| formula | space group | case | theory | remark | result | experiment |
|---|---|---|---|---|---|---|
| Sc3Pd2NiSn3 | P-62m | - | GGA-PBEsol | - | density of states within about 0.4 eV of the Fermi energy 0.386 states/eV per atom | - |
| Zr5Ga2Sb | Fmmm | germanium incorporated on the antimony sublattice, site fraction 1/4 | DFT-LDA | doubtful: it includes the strain energy of another functional's geometry | substitution energy E_sub 0.3 eV | - |
| Zn2TiO4 | P4322 | - | DD-RSH-CAM | - | theoretical largest energy gap near the Fermi level 5.832 eV; theoretical highest occupied to lowest unoccupied eigenvalue gap 5.832 eV | Zn2TiO4 (cubic inverse spinel, Fd-3m): optical gap 3.44 eV (direct Tauc plot, phase assigned within multiphase powder, diffuse reflectance Tauc plot) |
| ScBi2S4Br | C2/m | neutral vacant bismuth site, 48 atoms/cell | DD-r2SCANH | - | theoretical largest energy gap near the Fermi level 1.355 eV; theoretical highest occupied to lowest unoccupied eigenvalue gap 1.237 eV; total magnetization of the cell 1 μB | - |
| TiRuPtSn | Imm2 | - | r2SCAN meta-GGA | - | bulk modulus K 208 GPa | - |
| MgScAu | P-62m | - | HSE06 hybrid DFT | - | density of states within about 0.4 eV of the Fermi energy 0.657 states/eV per atom | - |
| Co2Pd9Au | P4/mmm | iron incorporated on the cobalt sublattice, site fraction 1/8 | GGA-PBEsol | - | substitution energy E_sub -0.6 eV | - |
| LaIr2Al3(110) | Cmcm | 18.5 Å thick | HSE06 hybrid DFT | - | electron work function 3.2 eV | - |
| YRuO4(001) | P21/c | 3.6 Å thick | HSE06 hybrid DFT | - | electron work function 5.2 eV | - |
| SnGe5Si2 | I-4 | - | GGA-PBEsol | doubtful: the gap is so narrow that the bands may be crossed or inverted | theoretical band-gap energy 0.1 eV | - |
| TmSeO3Cl(010) | Pnma | 6.9 Å thick | TM | - | electron affinity 6.5 eV | - |
| TaNbWCo9 | Amm2 | neutral W-on-Co antisite (next to 8 Co, 2 Nb, 1 Ta and 1 W), 24-atom cell | r2SCAN meta-GGA | - | mean outward NN displacement Δr around the defect 0.052 Å; max. displacement of host atoms 0.107 Å | - |
| C40 TiSi2(0001) | - | 6.5 Å thick | HSE06 hybrid DFT | - | electron work function 3.7 eV | TiSi2 (Fddd): work function 3.95 eV |
| In2Se | P63/mmc | (0001) surface, 11.3 Å film | GGA-PBEsol | - | density of states within about 0.2 eV of the Fermi energy 0.392 states/eV per atom | - |
| fluorite-type CoSi2 | Fm-3m | In substituting for Co, 1 in 16 | BEEF-vdW | - | substitution energy E_sub 4.1 eV | - |
| Sr2NiH5 | I4mm | - | MACE-MPA-0 (machine-learned potential) | - | lowest zone-centre optic mode frequency (negative when imaginary) 125.7 cm^-1 | - |